Calculated properties

DFT-r2SCAN gives Ca2MnSbO6 in No. 12 (remark: not the ground state) a largest atomic spin magnetic moment of 3.434 μ_B.
DFT-HSE06 predicts that Hf2TiSi2 in P4/mbm has a mean atomic volume of 17.1 Å³ per atom.
DSH gives Ba2Lu2O5 in No. 46 a calculated largest energy gap near the Fermi level of 5.323 eV and a calculated highest occupied to lowest unoccupied eigenvalue gap of 5.323 eV.
SCAN+rVV10 gives a (111)-oriented surface of PuRh3 in No. 221 (6.8 Å thick film) a D(E) averaged from about 0.2 eV below to about 0.2 eV above EF of 4.314 states/eV per atom.